{"compound": "wurtzite GaN", "system": "vacancy–F complex (Vac(Ga)–F(i)), charge +1, spin 3/2, about C3v symmetry, nucleus: Ga with 4 N at 1.94 to 1.95 Å, 3.46 Å from the atom with the most spin, mean of 3 alike", "method": "r2SCAN on HSE06 geometries", "remark": "a state with opposed spins is lower; the ground state is unsure; the isotropic part lacks core polarization; in a test radical the isotropic part was over 25% off the all-electron value", "isotropic ⁶⁹Ga hyperfine coupling a [MHz]": -2.95, "axial ⁶⁹Ga hyperfine coupling b (A∥ = a + 2b) [MHz]": 0.23}
{"compound": "Sc/F co-substituted anatase TiO2 with 2 Sc on the Ti sublattice and 2 F on the O sublattice per 8 f.u.", "system": "most stable ordering identified (C2/m), optimized at zero stress", "method": "HSE06 on r2SCAN+rVV10 geometries", "remark": "not checked against measurements", "calculated band gap [eV]": 3.89}
{"compound": "subsurface O_i beneath Co/Si-terminated CoSi(100)", "system": "O in its lowest-energy position at 2.15–4.3 Å depth, 1.3 atoms nm⁻²", "method": "rev-vdW-DF2", "remark": "this method missed its lab check on pure metals", "energy relative to O on the surface [eV]": 3.32}
{"compound": "amorphous indium-gallium oxide (1:1 In:Ga)", "system": "O atom (neighbours Ga at 1.81 Å (which has 4 O), In at 2.11 Å (6 O), In at 2.16 Å (6 O)), defect-free, quenched sample 2, rearranged to a lower-energy structure, broadened by 1 eV, energy axis aligned to the experimental ZnO peak", "method": "r2SCAN with a full core hole", "remark": "such values missed their lab check; a learned potential made the glass", "onset of the O K-edge absorption (where the cross-section reaches 0.25 Mb) [eV]": 531.74, "centroid of the O K-edge absorption (over 528 to 548 eV) [eV]": 538.35, "peak energy of the O K-edge absorption (1st of 2 peaks) [eV]": 533.7, "peak energy of the O K-edge absorption (2nd of 2 peaks) [eV]": 539.3}
{"compound": "interstitial H atom in the vicinity of the a-HfO2/a-SiO2 interface", "system": "d = 0.5 Å from interface 2 into a-SiO2, bonding: 1 O (q = +1), 1 Si (q = -1)", "method": "TASK", "remark": "one site in one model; a metastable level in HSE06; the H stays a proton, with its electrons on the stack's own atoms; the same calculation in HSE06 missed its lab check", "transition level above valence band of amorphous HfO2 (0/-1) [eV]": 1.93}
{"compound": "zinc interstitial in methylated silica glass (SiCOH) with two methyls per three silicon atoms", "system": "defect charge 0, ensemble average over cells", "method": "DFT (r2SCAN)", "remark": "not checked against measurements; the glass is a bond-switching model; a lower path may be missing", "barrier to migrate 10 Å from its lowest site [eV]": 1.06}
{"compound": "an isolated pair of neutral Rb and Ta atoms", "system": "lowest electronic state found, relative to the separate atoms", "method": "scalar-relativistic LDA", "remark": "not checked against measurements; lacks spin-orbit coupling, which matters here", "interaction energy (1.1 Å apart) [eV]": 141.5, "interaction energy (1.2 Å apart) [eV]": 92.78, "interaction energy (1.3 Å apart) [eV]": 61.72, "interaction energy (1.4 Å apart) [eV]": 40.75, "interaction energy (1.5 Å apart) [eV]": 26.87, "interaction energy (1.6 Å apart) [eV]": 17.61}
{"compound": "Rh(CF3C(O)CC(CF3)O) adsorbed on Rh(111)", "method": "rev-vdW-DF2", "net Bader charge on the adsorbate [e]": -0.80, "work function change on adsorption (one adsorbate per 1.57 nm²) [eV]": 0.34, "highest harmonic wavenumber of the adsorbate [cm-1]": 1262}
{"compound": "gaseous HfCp2(NH2)2", "system": "name: diamidobis(cyclopentadienyl)hafnium", "method": "ωB97M-V without VV10//ωB97X-D3(BJ)", "dipole moment [D]": 0.46}
{"compound": "clean SnO2(110) (rutile)", "system": "reaction Sn(acac)2* + Hacac(g) → Sn(acac)3* + H* (on O) at a top Sn atom (originally bonded to 5 O), surface area of 1.29 nm² per cell", "method": "r2SCAN+rVV10", "remark": "not checked against measurements; a state may be metastable; crowded by its periodic images; sensitive to the slab's thickness", "reaction energy of the ligand's uptake [eV]": -0.57}
{"compound": "amorphous Si3N4 with 4.3 NH2 and 4.3 NH per nm²", "system": "etch step (*N)2SiF2 + H2O(g) → (*N)SiF2(OH) + *NH (H2O breaking the Si-N back bond; once the site has reacted with 1 HF), at the Si that starts bonded to F at 1.59, F at 1.60, N at 1.72 and N at 1.73 Å, whose 1.72 Å bond breaks, 1.16 nm² cell", "method": "rev-vdW-DF2//r2SCAN+rVV10", "remark": "not checked against measurements; its edge-sharing tetrahedra may be unusually reactive; one patch of a glass that a learned potential made; one site of one small amorphous model; the surface is metastable, as it has a lower form", "reaction energy (from the separated reactants to the product) [eV]": -0.32}
{"compound": "gaseous Cr(OAc)3", "method": "ωB97M-V//PBE0-D3(BJ)", "ground-state spin multiplicity": 4}
{"compound": "the gas-phase reaction SnMe3Ph → SnMe3 + Ph", "method": "ωB97M-V//PBE0-D3(BJ)", "remark": "not checked against measurements", "bond dissociation enthalpy at 298 K [kJ/mol]": 334.4, "Gibbs energy of reaction at 298 K and 1 bar [kJ/mol]": 284, "Gibbs energy of reaction at 500 K and 1 bar [kJ/mol]": 247, "Gibbs energy of reaction at 700 K and 1 bar [kJ/mol]": 211}
{"compound": "(10-10)-oriented AlN whose outermost Al atoms each carry one OH and whose outermost N atoms each carry one H", "system": "surface N atom (bonded to H and 3 Al; donating an H bond to O; 1.7 Å below the surface's top heavy atom; one of 6 alike)", "method": "r2SCAN+rVV10", "remark": "the surface is metastable, as it has a lower form", "bond length N-H [Å]": 1.03, "shortest bond length N-Al [Å]": 1.88, "longest bond length N-Al [Å]": 1.90, "hydrogen-bond length from H to its acceptor (donated to O) [Å]": 2.23}
{"compound": "Cu", "space_group": "No. 225", "system": "ruthenium as a solute on the (111) face, non-reconstructed (557) slab, (100)-type close-packed steps, terraces 12.4 Å across, Ru line density 1/(7.6 Å) along the step, vs. Ru substituted for an outermost-layer Cu atom at mid-terrace", "method": "DFT-PBEsol", "remark": "not checked against measurements", "site energy (in place of a step-edge Cu atom) [eV]": 0.53, "site energy (in place of a top-layer Cu atom at the step's foot) [eV]": -0.12, "site energy (attached to the step as an adatom, with the extra Cu atom at the bulk's energy) [eV]": 1.26, "site energy (as an adatom on the terrace, with the extra Cu atom at the bulk's energy) [eV]": 2.47}
{"compound": "fluorinated wz-ZnO(10-10) (11.9 F/nm²) with adsorbed MoO2Cl2", "system": "coverage 0.75 per nm², reacted: split into MoO2Cl (on F, O and Zn) and Cl (on Zn), 1 Mo-Cl bond opened", "method": "ωB97M-V//r2SCAN+rVV10", "remark": "not checked against measurements; the surface is metastable, as it has a lower form; other products may be lower", "reactive adsorption energy from the gas (negative if exothermic) [eV]": -1.71}
{"compound": "4H-SiC", "system": "B–H complex (B(C)–H(i)), 4H polytype, charge -1, spin 1/2, on the quasi-cubic site of C, about Cs symmetry, nucleus: B with 1 H at 1.31 Å and 4 Si at 1.93 to 1.99 Å, part of the defect, 1.31 Å from the atom with the most spin", "method": "DD-PBE0 on HSE06 geometries", "remark": "this charge is never the stable one", "quadrupole coupling eQVzz/h of ¹¹B [MHz]": 1.13, "net spin on the atom (in its Voronoi cell) [electrons]": 0.078}
{"compound": "the gas-phase reaction Mo(vinyl)F5 → MoF5 + vinyl", "method": "a collision-limit estimate on ωB97M-V//PBE0-D3(BJ)", "remark": "not checked against measurements", "log10 of an upper bound on the high-pressure rate constant in s⁻¹ (200 °C)": 6.1, "log10 of an upper bound on the high-pressure rate constant in s⁻¹ (300 °C)": 8.5, "log10 of an upper bound on the high-pressure rate constant in s⁻¹ (400 °C)": 10.2}
{"compound": "SiBr2 on the silicon-terminated (021) surface of C49-phase TiSi2 (lattice parameters a < c < b)", "method": "detailed balance with unit sticking on RPBE//rev-vdW-DF2", "remark": "the same calculation in rev-vdW-DF2 missed its lab check on binding energies; some starts fell apart, so it may be short-lived", "log10 of the desorption rate constant in s⁻¹ (200 °C)": 2.5, "log10 of the desorption rate constant in s⁻¹ (300 °C)": 5.0, "log10 of the desorption rate constant in s⁻¹ (400 °C)": 6.7}
{"compound": "gas-phase reaction [Hf(vinyl)4]2 → 2 Hf(vinyl)4", "method": "a collision-limit estimate on r2SCAN-D4//PBE0-D3(BJ)", "remark": "not checked against measurements; at the collision or kT/h limit", "log10 of an upper bound on the high-pressure rate constant in s⁻¹ (200 °C)": 13.0}
{"compound": "non-crystalline InGaZnO4 formed by cooling at 3 kelvin per picosecond", "system": "Zn atom (bonded to 5 O; to 6 O without the defect; 2.48 Å from the defect) at interstitial H (charge -1; as H on metal; nearest metals In at 1.9 Å, Zn at 1.9 Å, Zn at 2.5 Å, In at 3.2 Å and In at 3.3 Å)", "method": "DFT (r2SCAN)", "remark": "such values missed their lab check; a learned potential made the glass; usually not the lowest form at this charge; includes a lasting rearrangement of the glass; the sign means little, as η is near 1", "quadrupole coupling C_Q of ⁶⁷Zn [MHz]": 21.1, "field-gradient asymmetry η": 0.98}
{"compound": "a-InGaZnO (In:Ga:Zn = 4:2:3)", "system": "Zn atom (bonded to 5 O; 3.62 Å from the defect) at an O vacancy holding two H (charge 0; as two H on metals; the missing O was bonded to 2 In and 2 Ga; nearest metals Ga at 1.7 Å, Ga at 2.2 Å, In at 2.4 Å, In at 2.4 Å and Zn at 3.6 Å)", "method": "HSE06 on r2SCAN geometries", "remark": "such values missed their lab check; a learned potential made the glass", "quadrupole coupling C_Q of ⁶⁷Zn [MHz]": 8.8}
{"compound": "interstitial hydrogen in amorphous gallium zinc oxide (Ga:Zn = 1:1)", "system": "Fermi level at the conduction band edge, relative to ½H2", "method": "HSE06 (relaxed in HSE06)", "remark": "a learned potential made the glass; the activation energy is too high, to judge by measurements", "standard deviation over samples of the lowest formation energy plus long-range migration barrier (charge +1) [eV]": 0.08}
{"compound": "RP-type layered perovskite Sr5Ti4O13", "system": "(001) film at +2% biaxial strain, space group Cmc21, the ideal Ruddlesden-Popper cell's axes a ≤ b", "method": "r2SCAN+rVV10", "remark": "this method missed its lab check; the cell is polar, so this may be a frozen ferroelectric's response; r2SCAN+rVV10 missed a lab check of how strain shifts anatase's soft mode", "soft-mode frequency along a [cm-1]": 122, "soft-mode frequency along b [cm-1]": 122, "soft-mode frequency along c [cm-1]": 173, "soft-mode share of the ionic permittivity along a": 0.33, "soft-mode share of the ionic permittivity along b": 0.33, "soft-mode share of the ionic permittivity along c": 0.20}
{"compound": "m-HfO2", "system": "Zr incorporated on the Hf sublattice (ZrHf)", "method": "hybrid DFT (HSE06)", "remark": "this charge state isn't settled", "distance from the Zr atom to its nearest neighbour, O (charge +2) [Å]": 2.04, "displacement of the Zr atom from the lattice site (charge +2) [Å]": 0.20, "distance from the Zr atom to its nearest neighbour, O (charge 0) [Å]": 2.04, "displacement of the Zr atom from the lattice site (charge 0) [Å]": 0.01, "distance from the Zr atom to its nearest neighbour, O (charge -1) [Å]": 2.10, "displacement of the Zr atom from the lattice site (charge -1) [Å]": 0.08}
{"compound": "the gas-phase ion-pair formation e⁻ + HMe-amd → CH3NC(CH3)NH⁺ (rearranged) + CH3⁻ + e⁻", "system": "parent molecule: N,N'-dimethylacetamidine", "method": "B2GP-PLYP-D3(BJ)//ωB97X-D3(BJ)", "remark": "not checked against measurements", "thermochemical threshold energy at 0 K [eV]": 9.55}
{"compound": "CH2CHOH adsorbed on Ir(111)", "method": "optB88-vdW//rev-vdW-DF2", "remark": "the same calculation in rev-vdW-DF2 missed its lab check", "adsorption energy (negative if bound) [eV]": -1.46, "formation energy (against CH4(g), H2O(g) and H2(g)) [eV]": 1.45}
{"compound": "bare (0001) face of ruthenium", "system": "reaction HfCp(NMe2)3 → C11H22HfN3* + H* (by C-H scission; HfCp(NMe2)3 = (cyclopentadienyl)tris(dimethylamido)hafnium) at a full inhibitor layer of butanal (bound by butanal → C4H7O* + ½ H2; 3.8 per nm²), less one molecule per cell,, A = 1.57 nm² per cell", "method": "r2SCAN+rVV10", "remark": "not checked against measurements", "transition-state energy (relative to the separated reactants) [eV]": -0.51, "activation barrier (from the adsorbed state) [eV]": 0.45, "shift of the transition-state energy by the inhibitor (inhibited less uninhibited surface, each at its best site) [eV]": 2.55, "reaction energy (from the separated reactants to the adsorbed products) [eV]": -1.11}
{"compound": "gaseous Cu(NEt2)", "system": "name: (diethylamido)copper", "method": "ωB97M-V//ωB97X-D3(BJ)", "change in the cation's energy on relaxing from the neutral's geometry [eV]": -0.24, "change in the anion's energy on relaxing from the neutral's geometry [eV]": -0.06}
{"compound": "gas-phase dissociative electron attachment e⁻ + SiH3(Me-amd) → SiH2(Me-amd) + H⁻", "system": "Me-amd: N,N'-dimethylacetamidinato", "method": "CCSD(T)//ωB97X-D3(BJ)", "remark": "not checked against measurements", "thermochemical threshold energy at 0 K [eV]": 3.17}
{"compound": "reaction Ti(N(CH3)2)3(Cp)* → Ti(N(CH3)2)3* + (Cp)* on Al-terminated Al3Ti(110)", "method": "r2SCAN+rVV10//rev-vdW-DF2", "remark": "the same calculation in rev-vdW-DF2 missed its lab check; the barrier may be too low, as DFT didn't follow the whole path; DFT didn't follow the whole path", "activation barrier from the adsorbed reactant [eV]": 1.23, "energy of the transition state relative to the gas-phase reactant [eV]": 0.03}
{"compound": "Sr-doped, O-deficient tetragonal Hf0.5Zr0.5O2 (P42/nmc) with Sr on 3.12% of cation sites and compensating vacancies on 1.56% of O sites", "system": "epitaxially strained to the (111) plane of the polar phase at -2% biaxial strain, in its own lowest-energy orientation, single Zr16Hf15SrO63 SQS", "method": "DFT (r2SCAN)", "remark": "the same calculation in r2SCAN+rVV10 missed its lab check; the tetragonal cell is distorted, and is tetragonal only on average", "mean static permittivity (at fixed strain)": 30.1, "static permittivity normal to the film (at fixed strain, with its fourfold axis at about 55° to the film's normal)": 31.0, "lowest principal static permittivity (at fixed strain)": 24.2, "middle principal static permittivity (at fixed strain)": 31.0, "highest principal static permittivity (at fixed strain)": 35.2}